Q: What does LDA give for Nb4Mo [I4/m]?
A: The density of states within about 0.2 eV of the Fermi level is 1.150 states/eV per atom.

Task: estimate the PBEsol result for the (110) face of MgScRhPt [F4̄3m, cubic] (slab thickness = 8.9 Å) (remark: doubtful).
Answer: density of states within about 0.2 eV of the Fermi level 0.372 states/eV per atom